At the N12 level, BaBi<sub>2</sub>O<sub>6</sub> (C2/c, monoclinic) (remark: doubtful: it includes the strain energy of another functional's geometry) shows a formation energy of -1.37 eV/atom. At the MACE-MPA-0 (machine-learned potential) level, Hf<sub>2</sub>V<sub>3</sub>Os (R-3m, rhombohedral) shows a bulk modulus of 173 GPa. At the MS0 level, Ca<sub>2</sub>AuO<sub>2</sub>Cl (R-3m, rhombohedral) (+2% biaxial strain in the (0001) plane, other dimensions held) shows a calculated band gap of 3.09 eV. According to rSCAN, AgRbSn<sub>2</sub>O<sub>3</sub> (R-3m, rhombohedral) has an electron effective mass of 1.56 m_e. According to rev-vdW-DF2, GaB<sub>3</sub>N<sub>4</sub> (Imm2, orthorhombic) (at 6 GPa) has an electron effective mass of 0.39 m_e. According to MACE-MPA-0 (machine-learned potential), Ag<sub>2</sub>CuIn (P4/mmm, tetragonal) has a formation energy of 0.03 eV/atom. According to DFT-PBEsol, Ba2CoPO6 (Fm-3m) (spins ferromagnetic) has a magnetic moment of 0.40 μB/atom. According to MACE-MPA-0 (machine-learned potential), CrFe<sub>3</sub>Se<sub>4</sub> (P-43m, cubic) has a lowest optical phonon at the zone centre (negative if imaginary) of 49.62 cm⁻¹. At the PET-OMAD-S (machine-learned potential) level, Ba<sub>2</sub>BiBr (R-3m, rhombohedral) (on the lattice of Ba2BiI) shows an elastic constant C44 of 8.32 GPa, a Poisson's ratio (Hill average) of 0.227, a longitudinal speed of sound in a polycrystal of 2.172 km/s, a transverse speed of sound in a polycrystal of 1.291 km/s and an elastic Debye temperature of 119.6 K. According to hybrid DFT (HSE06), Mg<sub>3</sub>PdAu<sub>5</sub>Zn<sub>3</sub> (Imm2, orthorhombic) (+0.5% uniaxial strain along [100]) has a calculated band gap of 0.00 eV. According to vdW-DF3-opt2, Rb<sub>2</sub>Na<sub>2</sub>AuBr<sub>2</sub>Cl (P2/m, monoclinic) (remark: doubtful) has a hole mass (harmonic mean over directions) of 1.004 m_e. According to hybrid DFT (HSE06), BeCaO2 (I-42d) has an elastic constant C33 of 125.4 GPa, an elastic constant C44 of 84.98 GPa, a Poisson's ratio (Hill average) of 0.344, a longitudinal speed of sound in a polycrystal of 7.753 km/s, a transverse speed of sound in a polycrystal of 3.783 km/s and an elastic Debye temperature of 584.1 K. At the revTPSS level, Ba2Cd2Sb2O (I4/mmm) shows a calculated band gap of 0.00 eV. At the DFT (LDA) level, FeCoC (P2/m, monoclinic) (spins parallel) shows a volume of 8.6 Å³/atom. According to PET-OMAD-S+D3(BJ) (machine-learned potential), Sr<sub>2</sub>GaP<sub>2</sub>O<sub>8</sub>F<sub>2</sub> (P2<sub>1</sub>/c, monoclinic) (+1.5% biaxial strain in the (001) plane) (remark: without LO-TO splitting) has a highest zone-center phonon of 1036 cm-1. According to HSE06+BSE, MgP2O6 (P-31m) has a binding energy of the lowest direct exciton of 0.869 eV, an energy of the lowest bright exciton of 7.932 eV and a refractive index at 589 nm with excitons of 1.743. Experiment gives MgP2O6 (amorphous) a refractive index of 1.4974 (at 546.06 nm, melt-quenched glass). According to r2SCAN+rVV10, AlB<sub>2</sub>N<sub>3</sub> (C2/m, monoclinic) (at 1 GPa) has a lattice constant a of 13.43 Å, a lattice constant b of 2.657 Å, a lattice constant c of 8.007 Å, a density of 2.502 g/cm³, a mean distance to the nearest neighbour of 1.485 Å and a shortest distance from N to its first shell of neighbours of 1.408 Å. According to PBEsol+DMFT, PdPtFeTe<sub>6</sub> (P312, trigonal) has a largest lasting moment of a d shell in the paramagnet of 0.578 μB, a largest instantaneous moment of a d shell of 1.686 μB and a mass enhancement of the quasiparticles of 1.311. At the DFT-PBEsol level, WCo<sub>5</sub> (Cmmm, orthorhombic) (+1.2% biaxial strain in the (001) plane) shows a lattice constant a of 3.570 Å, a lattice constant b of 10.63 Å, a lattice constant c of 3.483 Å, a density of 12.02 g/cm³, a mean distance to the nearest neighbour of 2.450 Å and a shortest distance from Co to its first shell of neighbours of 2.428 Å. At the DFT (r2SCAN) level, Ge<sub>2</sub>MoTe<sub>4</sub> (C2/m, monoclinic) shows a mean distance from the Mo site to its 6 nearest neighbours of 2.761 Å. According to DFT (LDA), BaCaAg<sub>2</sub>As<sub>2</sub> (P-3m1, trigonal) (+1.5% uniaxial strain along [11-20]) (remark: doubtful: the gap is so narrow that the bands may be crossed or inverted) has a calculated smallest direct gap of 0.062 eV. At the DFT (r2SCAN) level, Lu<sub>4</sub>ZrAg<sub>5</sub> (P4/mmm, tetragonal) (+1.8% shear strain between [001] and [110]) shows a density of states within about 0.2 eV of the Fermi level of 0.755 states/eV per atom, an energy relative to the unstrained cell of 0.866 meV/atom and a shear stress of 0.736 GPa. At the DFT (r2SCAN) level, MgGa<sub>2</sub>Se<sub>2</sub>S<sub>2</sub> (C2, monoclinic) shows a shear modulus (Hill average) of 22.70 GPa, a Young's modulus (Hill average) of 58.25 GPa, a Poisson's ratio (Hill average) of 0.283, a longitudinal speed of sound in a polycrystal of 4.397 km/s and a transverse speed of sound in a polycrystal of 2.418 km/s. According to rVV10, C<sub>5</sub>FeO<sub>5</sub> (C2/c, monoclinic) (at 6 GPa) has an electron effective mass of 5.28 m_e. At the DFT (r2SCAN) level, Sr<sub>2</sub>ZnGa (R3m, rhombohedral) shows a volume of 35.0 Å³/atom. At the PET-OMat-S (machine-learned potential) level, Ag<sub>4</sub>CuIn<sub>3</sub> (P2/m, monoclinic) shows a bulk modulus of 65 GPa. At the N12 level, SrAu2Zn2 (P4/nmm) shows a density of states within about 0.2 eV of the Fermi level of 0.446 states/eV per atom. At the DFT (r2SCAN) level, Ca<sub>4</sub>WSnO<sub>8</sub> (P4/mmm, tetragonal) shows a volume of 13.4 Å³/atom. According to MS2, AuGeSb (F-43m) (+1% uniaxial strain along [110]) has a density of states within about 0.2 eV of the Fermi level of 0.256 states/eV per atom, a mean Fermi velocity of 7.675 10⁵ m/s, an energy relative to the unstrained cell of 0.236 meV/atom and a uniaxial stress, positive in tension of 0.491 GPa. According to revTPSS, ordered Ta<sub>0.5</sub>Nb<sub>0.5</sub>N (P-3m1, trigonal) has a density of states within about 0.4 eV of the Fermi level of 0.267 states/eV per atom. At the DFT (r2SCAN) level, 4H-germanium carbide (-4.5% uniaxial strain along [0001], other dimensions held) shows a calculated smallest direct gap of 2.987 eV. At the MS2 level, Fe<sub>2</sub>Mo (P6<sub>3</sub>/mmc, hexagonal) shows a magnetic moment of 0.67 μB/atom.